Computed values

Task: estimate the HSE06 result for NbGdO4 [I41/a, #88].
Answer: largest spin moment on one atom 6.843 μB

Q: What does PBEsol+U give for UOS [P4/nmm]?
A: The largest spin moment on one atom is 2.033 μB.
In the lab, it shows an ordered moment of 1.9 μB (for U, neutron diffraction).